Crystal; Symmetry; Functional; Remark; Wavenumber of the lowest-lying optical phonon at the Brillouin zone centre (negative if imaginary) [cm^-1]
monoclinic LiPoO2Br; P21/m, no. 11; PET-MAD-S 1.6 (machine-learned potential); -; 67.34
tetragonal Y4TaN5; I4, no. 79; PET-OMat-S (machine-learned potential); -; 139.4
Rb4SSe; P4/mmm; PBEsol; -; 48.04
monoclinic La6Ru2Zn; C2/m, no. 12; PBEsol; -; 42.07
tetragonal SrSnS2F; P4/nmm, no. 129; PET-MAD-S 1.6 (machine-learned potential); -; 38.29
tetragonal HfRu2Si2; I4/mmm, no. 139; PET-OMAD-S (machine-learned potential); -; 87.45
Zr4GeC2S; P-6m2; PBEsol; -; 93.49
monoclinic Ga8Al3; C2/m, no. 12; PET-OMAD-S (machine-learned potential); doubtful: it relaxed to a cell whose proportions differ from the given one's by over 8%; 33.22